First-principles data

According to r2SCAN+rVV10, Cd₃Mg₂S₅ (C2/m) has a calculated bandgap energy of 1.25 eV.